First-principles data

1. rhombohedral Ti$_3$W$_2$MoC$_6$ in R-3m: r²SCAN B$_0$ 325 GPa
2. rhombohedral GeSb$_2$Te in R3m, temperature: 600, bands: hse06, carriers: electrons, doping: 19: AMSET without the carriers' screening of phonons (r2SCAN's bands fitted to HSE06's, with spin-orbit coupling) polar optical phonon (POP) fraction of intrinsic electron scattering at 600 K 55 %, 1/τ$_{POP}$ (electrons, pure crystal, 600 K) 16.0 per ps, AMSET n-type conductivity at 600 K for n = 10¹⁹ cm⁻³ 849 S/cm, n-type Seebeck coefficient S (10¹⁹ cm⁻³, 600 K, AMSET) -156 μV K⁻¹